praseodymium cobalt boride (Pr3Co13B2) in P6/mmm by DFT (r2SCAN) => energy of formation -0.05 eV per atom
erbium nickel silicide (ErNiSi3) in Cmmm by DFT (r2SCAN) => energy of formation -0.71 eV per atom
TlCoF5 in C2/c by DFT (r2SCAN) => energy of formation -2.09 eV per atom
La4CO3 in Cmmm by r²SCAN+rVV10 => energy of formation -2.45 eV per atom
barium zinc bismuth fluoride (BaZnBiF) in P4/nmm by r²SCAN+rVV10 => energy of formation -1.92 eV per atom
orthorhombic LuNiO3 by DFT (r2SCAN) => energy of formation -2.50 eV per atom
intermetallic Li3ZnAl2 in P2_1/m by DFT (r2SCAN) => energy of formation -0.21 eV per atom
hafnium iridium boride (Hf2Ir6B) in Fm-3m by DFT (r2SCAN) => energy of formation -0.92 eV per atom
Aurivillius-phase SrBi2Ta2O9 in Cmc2_1 by r²SCAN+rVV10 => energy of formation -2.66 eV per atom
Ta2S9 in P-1 by r²SCAN+rVV10 => energy of formation -0.63 eV per atom
Rh7Sn3H2 in Cmmm by DFT (r2SCAN) => energy of formation -0.31 eV per atom
zirconium indium nitride (Zr4InN) in P2/m by DFT (r2SCAN) => energy of formation -0.80 eV per atom